Calculated properties

Task: estimate the transition-state theory on rev-vdW-DF2//r2SCAN+rVV10 result for the reaction CH3* + H* → CH4(g) (recombinative desorption) at the two atoms of one dimer (Ge-CH3 and Sn-H) on otherwise bare Ge(001)-(2×1) (2.56 nm² cell) (remark: r2SCAN+rVV10 missed its lab check on barriers; the surface rearranged as it relaxed).
Answer: log10[k(300 °C)/s⁻¹] 0.1, log10[k(400 °C)/s⁻¹] 2.1 and log10[k(500 °C)/s⁻¹] 3.6

Q: What does LAK on r2SCAN geometries give for the P63mc phase of AlN incorporating 3.0×10²¹ O atoms per cm³ in place of 6.25% of its N atoms (periodic array of neutral dopants, at the undoped r2SCAN lattice, no spin-orbit coupling) (remark: the same calculation in HSE06 missed its lab check; the sampled k-points may miss some valleys)?
A: The absorption-edge upshift ΔE (undoped host + jellium, same electron concentration n) is 1.005 eV, the electron optical effective mass (undoped host, same electron concentration, jellium background) is 0.550 m_e and the intraband plasma frequency of the pure host at equal electron doping with a homogeneous neutralizing background is 2.74 eV.

Task: estimate the r2SCAN+rVV10 on rev-vdW-DF2 geometries result for an ordered monolayer of the phosphonic acid C6H7O3P (R-PO(OH)2 → RPO3* + H2, R = phenyl) on bare (111)-oriented aluminum surface (3.63 molecules per nm², 1 per cell) (remark: this kind of calculation missed its lab check; such changes were mostly too negative; a thicker slab binds a little more weakly).
Answer: WF shift vs. uncoated substrate -1.32 eV

Task: estimate the r2SCAN on HSE06 geometries result for a complex of Al-site Mg and a Cu interstitial defect in α-aluminium oxide (charge +1, spin 1/2, about C1 symmetry).
Answer: total aluminum spin population 0.00 electrons, total copper spin population 0.63 electrons, total magnesium spin population 0.00 electrons and total oxygen spin population 0.37 electrons

Q: What does r²SCAN give for a Zn atom (bonded to 4 O; 3.88 Å from the defect) at an O vacancy holding one H (charge -1; as H on metal; the missing O was bonded to 1 Ga and 3 Zn; nearest metals Zn at 1.8 Å, Zn at 1.9 Å, Ga at 2.3 Å, Zn at 2.4 Å and Zn at 3.3 Å) in amorphous Ga-Zn-O with Ga:Zn = 1:2 (remark: not checked against measurements; a learned potential made the glass; metals trap two of the electrons, and in HSE06 such forms are almost never as stable as charge +1; includes a lasting rearrangement of the glass; without the cell's charged background, about 0.2 eV higher per unit of positive charge; with the core hole its sign may differ)?
A: The Zn 1s XPS binding energy shift (initial-state approximation) referenced to the mean of all Zn sites in the defect-free film is -0.10 eV and the change in the atom's initial-state Zn 1s binding energy on introducing the defect is 0.00 eV.

Q: What does r2SCAN+rVV10 with HSE06 band edges give for Mn on Al's site in Al2SbAs (P-4m2) (an ordered alloy, in the growth that favours it most, with chemical potentials relative to the elements of -0.43 eV for Mn and -0.3 eV for Al) (remark: the defect may not keep this charge in a larger cell; not checked against measurements)?
A: The E<sub>form</sub> at the VBM (q = +2) is 1.96 eV and the E<sub>form</sub> at the VBM (q = +1) is 1.36 eV.

Q: What does harmonic transition-state theory on rev-vdW-DF2 give for the reaction Rh(MeCp)(chd)* → Rh(cyclo[CH2CHCHCHCHCH])(MeCp)* + H* on Rh(111) precovered with 7.6 O per nm² (1.57 nm² cell, chd: 1,3-cyclohexadiene) (remark: this method missed its lab check on clean surfaces' barriers; the layer has a lower arrangement that the search missed; the layer rearranges into a higher form than its reference, and a lower one may exist; the search may have missed a lower arrangement of the layer; any barrier to entering the layer is left out; may be too fast, as any rise to the separated fragments isn't counted)?
A: The log10 γ (reaction probability per gas-phase collision with the surface, no blocking by the layer, 300 °C) is -0.1.

Task: estimate the r2SCAN+rVV10 result for a loss peak (mostly the O-H stretch of weakly hydrogen-bonded OH bonded to Si) in the infrared difference spectrum (after less before, reacting groups only, field normal to the surface, 20 cm-1 line width) of the step Al-O-H* + Hf(NMe2)4 → Al-O-Hf(NMe2)3* + HNMe2 (earlier: AlMe3 monomer binds at O-H and loses Me as CH4, then H2O replaces the grafted group's Me with OH, releasing CH4 (twice)) on α-cristobalite SiO<sub>2</sub>(101) with a single-silanol density of 4.9 nm⁻² (1.6 nm² cell) (remark: such values missed their lab check in r2SCAN+rVV10; the product may have lower forms).
Answer: harmonic normal-mode frequency 3773 cm-1

Task: estimate the r2SCAN with half a core hole result for an O atom (neighbours Ga at 1.88 Å (which has 4 O), Zn at 2.06 Å (4 O), Zn at 2.09 Å (4 O), In at 2.17 Å (5 O); 2.38 Å from the defect) at an O vacancy (charge +2; the missing O was bonded to 1 Ga and 3 Zn; nearest metals Zn at 2.2 Å, Ga at 2.3 Å, Zn at 2.5 Å, Zn at 2.6 Å and Ga at 3.1 Å) in a-In–Ga–Zn–O with cation ratio In:Ga:Zn = 1:3:6 (remark: such values missed their lab check; a learned potential made the glass; includes a lasting rearrangement of the glass).
Answer: O K-edge XANES onset shift (same atom, with defect minus without) 0.18 eV and ΔE<sub>centroid</sub> (O K-edge XAS, relative to the same atom without the defect) -0.33 eV

Q: What does r²SCAN give for decohesion between adjacent (311) planes in cerium(IV) oxide (CeO<sub>2</sub>) (Fm-3m) (fluorite-type structure, cut between atomic planes 0.82 Å apart, with O outermost on both sides)?
A: The bonds cut per unit area of the cleavage plane is 44.8 per nm² and the longitudinal modulus along the plane normal is 315 GPa.

Task: estimate the optB86b-vdW on r2SCAN geometries result for interstitial Cr in WC (P-6m2) (remark: not checked against measurements).
Answer: dissolution energy of Cr, referenced to bulk Cr 7.54 eV

Task: estimate the G0W0@ωB97X-D3(BJ)//ωB97X-D3(BJ) result for gaseous Te(SiMe3)F (name: fluoro(trimethylsilyl)tellurium) (remark: not checked against measurements).
Answer: BE of occupied level 2 (levels counted from the highest, degeneracies grouped) 9.8 eV, BE of occupied level 3 (levels counted from the highest, degeneracies grouped) 11.5 eV, BE of occupied level 4 (levels counted from the highest, degeneracies grouped) 13.9 eV, BE of occupied level 5 (levels counted from the highest, degeneracies grouped) 14.0 eV, BE of occupied level 6 (levels counted from the highest, degeneracies grouped) 14.0 eV and BE of occupied level 7 (levels counted from the highest, degeneracies grouped) 14.3 eV

Q: What does r²SCAN give for a Zn atom (bonded to 4 O at 1.91 to 1.98 Å) in amorphous In-Zn oxide (In:Zn = 2:1) (defect-free, quenched sample 4) (remark: such values missed their lab check; a learned potential made the glass)?
A: The ⁶⁷Zn quadrupole coupling constant (C_Q) is -12.2 MHz and the η (EFG) is 0.20.

Q: What does HISS give for In interstitial near the amorphous Al<sub>2</sub>O<sub>3</sub>/amorphous InGa<sub>3</sub>Zn<sub>2</sub>O<sub>8</sub> interface (1.7 Å into the amorphous InGa3Zn2O8 from interface 1, bonded to 5 O at charge +3, bonded to 3 O + 1 Zn at charge +1) (remark: one site in one model; a metastable level in HSE06; the glass itself may hold the carrier; includes a wider rearrangement of the stack; not converged with the cell's size; the same calculation in HSE06 missed its lab check)?
A: The +3/+2 trap level above the valence band edge of amorphous InGa<sub>3</sub>Zn<sub>2</sub>O<sub>8</sub> is 3.75 eV and the +2/+1 trap level above the valence band edge of amorphous InGa<sub>3</sub>Zn<sub>2</sub>O<sub>8</sub> is 2.84 eV.

Task: estimate the LAK on r2SCAN geometries result for an In atom (bonded to 5 O; 2.60 Å from the defect) at interstitial H (charge +1; as a hydroxyl; nearest metals Zn at 2.6 Å, In at 2.6 Å, In at 2.7 Å, Zn at 2.9 Å and Ga at 3.2 Å) in amorphous InGaZnO4 (cooled at 270 K/ps) (remark: such values missed their lab check, which had only other elements; a learned potential made the glass; includes a lasting rearrangement of the glass; the sign means little, as η is near 1).
Answer: ¹¹⁵In C_Q 109 MHz

Q: What does r²SCAN give for a complex of Mg-site B and Mg-site Na in B1 magnesia (charge -1, Cs symmetry, atom: the defect's B, with 3 O, 2 Mg and 1 Na as neighbours)?
A: The highest local vibrational mode (LVM) frequency with only this atom allowed to move is 685 cm-1, the middle principal Einstein frequency of the atom with the rest of the lattice held fixed is 677 cm-1 and the lowest vibrational wavenumber from the single-atom partial Hessian (all other atoms frozen) is 586 cm-1.

Task: estimate the r²SCAN result for molybdenum phosphide (MoP) (P-6m2) (WC-type structure, in tension along [0001], other stresses relaxed) (remark: past the first instability in r2SCAN).
Answer: stored elastic energy at 17.5% elongation 377.7 meV atom⁻¹, stored elastic energy at 20% elongation 456.9 meV atom⁻¹, stored elastic energy at 22.5% elongation 537.9 meV atom⁻¹, stored elastic energy at 25% elongation 620.8 meV atom⁻¹, stored elastic energy at 27.5% elongation 705.5 meV atom⁻¹ and stored elastic energy at 30% elongation 792.2 meV atom⁻¹

Q: What does TASK on r2SCAN geometries give for bulk AlP (F-43m) in which 1.56% of the aluminum sites are occupied by germanium (impurity density 3.8×10²⁰ cm⁻³) (periodic array of neutral dopants, at the undoped r2SCAN lattice, no spin-orbit coupling) (remark: not checked against measurements; dopant states pin the Fermi level, so the carrier count is an estimate)?
A: The VBM shift upon doping, with host-core alignment is -0.010 eV, the VBM spectral weight is 100 %, the Ge contribution to the valence band maximum is 0.2 %, the valence band edge spin splitting (minority minus majority) is 0.005 eV, the E<sub>C</sub>(doped) − E<sub>C</sub>(undoped) with the host cores aligned is -0.021 eV and the remaining spectral weight at the bottom of the conduction band is 99 %.

Task: estimate the LAK on r2SCAN geometries result for a Zn atom (neighbours O at 1.99, 2.03, 2.03 and 2.06 Å; nearest metal Zn at 2.78 Å; 2.34 Å from the defect) at interstitial H (charge +1; as a hydroxyl; nearest metals Zn at 2.3 Å, Zn at 2.4 Å, Zn at 2.5 Å, Zn at 2.8 Å and In at 3.3 Å) in amorphous In-Zn-O with In:Zn = 1:3 (remark: such values missed their lab check; a learned potential made the glass; includes a lasting rearrangement of the glass).
Answer: ⁶⁷Zn quadrupole coupling constant (C_Q) -11.0 MHz and η (EFG) 0.76

Task: estimate the ωB97M-V/SMD//B3LYP-D4 result for the third TS in the Si-Sn bond-breaking reaction between HF<sub>2</sub>⁻(aq) and the SiGeSn model cluster SiH<sub>2</sub>(OH)-SnH<sub>3</sub> (3 further explicit waters, etchant at 1 mol/L, associative path; at this point: Si-F forms and H transfer).
Answer: intrinsic atomic orbital (IAO) charge on the Si center 1.42 e, charge of the departing Sn atom in the intrinsic atomic orbital basis -0.08 e and Wiberg index of the developing Si···F bond 0.20

Q: What does r2SCAN + T-matrix give for Zn-site As in B4 zinc(II) oxide (charge +3) (remark: not checked against measurements; the defect's scattering is probably a little low; a charged defect's resonance can depend on the cell's size)?
A: The lowest resonance frequency of phonon scattering from scattering phase shifts, sharp and broad resonances alike is 2.3 THz.

Q: What does r2SCAN+rVV10 give for an unsupported (01-11)-oriented slab of 6 cation layers from the P-3m1 hexagonal polymorph of La<sub>2</sub>O<sub>3</sub> (indexed on a 3.9 × 3.9 × 6.1 Å cell, 2×1 cell, with 3 NH3 taken up on each face per 55 Å² cell) (remark: the same calculation in HSE06 missed its lab check; some molecules are loosely bound and turn easily; sensitive to the arrangement of H; the k-mesh can miss a band edge)?
A: The IP (bulk VBM, average of both sides) is 4.45 eV.

Task: estimate the r2SCAN+rVV10 result for Hf<sub>0.5</sub>Zr<sub>0.5</sub>O<sub>2</sub> (Pca2₁) doped with Sn at 6.25% of the cation sublattice (clamped to the polar phase's (001) plane at +2% biaxial strain, in its own lowest orientation, one quasi-random Hf15Zr15Sn2O64 cell) (remark: not checked against measurements).
Answer: relative energy with respect to the ferroelectric Pca2_1 film -13.3 meV per formula unit

Q: What does HSE06 on r2SCAN geometries give for an O atom (of a hydroxyl; neighbours Ga at 1.94 Å (which has 4 O), Ga at 2.04 Å (6 O), In at 2.46 Å (3 O); H at 0.982 Å; 0.98 Å from the defect) at interstitial H (charge -1; as a hydroxyl; nearest metals Ga at 2.5 Å, Ga at 2.6 Å, In at 2.9 Å, In at 3.1 Å and Ga at 3.3 Å) in amorphous In-Ga-O with In:Ga = 1:2 (remark: such values missed their lab check; a learned potential made the glass; it may ionize in a larger cell; metals trap two of the electrons, and in HSE06 such forms are almost never as stable as charge +1; the sign means little, as η is near 1)?
A: The ¹⁷O QCC (C_Q) is -5.27 MHz and the η (EFG) is 0.95.

Q: What does HSE06 on r2SCAN+rVV10 geometries give for an antipolar Pbca Hf<sub>0.5</sub>Zr<sub>0.5</sub>O<sub>2</sub> (100) slab in vacuum (6 cation layers) (indexed on a 10.0 × 5.2 × 5.1 Å cell, Hf and Zr in alternate planes, with 2 HF taken up on each face per 27 Å² cell) (remark: not checked against measurements; sensitive to the arrangement of H; the k-mesh can miss a band edge)?
A: The E<sub>ea</sub> relative to the bulk conduction-band edge (mean of both sides) is 3.28 eV.

Task: estimate the GGA-PBEsol result for the band of the rock of CH3 bonded to In (the lower in wavenumber of 2 such; 2 modes per cell) at the reacting site after the step O-H* + InMe3 → O-InMe2* + CH4 on hydroxylated monoclinic HfO<sub>2</sub>(-111) with terminal and bridging OH densities of 2.3 and 2.3 nm⁻² respectively (1.3 nm² cell) (remark: such values missed their lab check in r2SCAN+rVV10; another conformer than in r2SCAN+rVV10; noisy force constants; the product may have lower forms).
Answer: harmonic vibrational frequency (intensity-weighted average) 659 cm-1

Task: estimate the GGA-PBEsol result for an isolated Cr atom adsorbed at the B-type ledge of Hf(0001) (triangular microfacet geometry) (remark: the same calculation in r2SCAN+rVV10 missed its lab check on barriers).
Answer: upper-terrace diffusion barrier (hopping) 0.053 eV, E<sub>a</sub> for hopping along the step foot 0.126 eV, activation energy for hopping down over the step edge, starting at the upper edge 1.077 eV, saddle-point energy for hopping down the step relative to the terrace-diffusion saddle point 1.089 eV, energy barrier for an adatom at the upper step edge to descend by exchange with a step-edge atom 0.470 eV and saddle-point energy for step descent by exchange relative to the terrace-diffusion saddle point 0.482 eV

Task: estimate the ωB97M-V/SMD//B3LYP-D4 result for Si-Si cleavage by OH⁻(aq) in SiGe modeled as the SiF<sub>3</sub>-Si(SiH<sub>3</sub>)(GeH<sub>3</sub>)<sub>2</sub> cluster (3 further explicit waters, etchant at 1 mol/L, associative path) (remark: this method missed its lab check; no saddle was found, so a constrained structure stands in for it).
Answer: G<sub>rel</sub> of the Si–O bond-forming, H-transfer transition state TS1 (25 °C, zero at separated reactants) 35.9 kJ mol⁻¹

Task: estimate the RPBE ΔSCF on r2SCAN+rVV10 geometries result for a C atom (bonded to 2 H, C and Si) of intact adsorbed (3-aminopropyl)triethoxysilane on Ru(0001) surface with a 1/4 ML p(2×2) oxygen adlayer in hcp hollow sites (coverage 0.57 per nm²) (remark: its lab check passed, but had no case like this).
Answer: BE(C 1s) relative to the Fermi edge with single-line experimental calibration 284.86 eV

Task: estimate the HSE06 result for a complex of O-site N and Zr-site Ti in baddeleyite (zirconium oxide) (charge +2, spin 1/2, on the O site with 3 Zr at a mean 2.09 Å, about C1 symmetry, nucleus: Zr with 6 O at 2.05 to 2.27 Å and 1 N at 2.37 Å, 2.37 Å from the atom with the most spin) (remark: not checked against measurements).
Answer: ⁹¹Zr nuclear quadrupole coupling constant (NQCC) 30.7 MHz and quadrupole asymmetry parameter 0.77

Task: estimate the r2SCAN+rVV10 result for the reaction In(CH3)2* + H* → InCH3* + CH4(g) (elimination from an adsorbed fragment; the group's CH3 leaves with the other site's H) at two bonded surface atoms (Al-H and N-In(CH3)2) on otherwise pristine AlN(10-10) surface (1.23 nm² cell) (remark: the saddle covers only a later part of the step; the surface rearranged as it relaxed).
Answer: zero-point correction to the activation barrier (from the start of the path) -0.07 eV

Task: estimate the ωB97X-D3(BJ) result for the post-reaction complex of the gas-phase protolysis AlH(CH<sub>3</sub>)<sub>2</sub> + H<sub>2</sub>O<sub>2</sub> → AlH(CH<sub>3</sub>)(OOH) + CH<sub>4</sub> (singlet).
Answer: scissile Al–C bond distance 2.97 Å, Mayer bond order of the Al–C bond broken in the reaction 0.12, scissile H–O bond distance 2.87 Å, Mayer bond order of the H–O bond broken in the reaction 0.00, aluminum–oxygen distance for the bond that the reaction forms 1.79 Å and MBO of the Al–O bond that forms in the reaction 1.26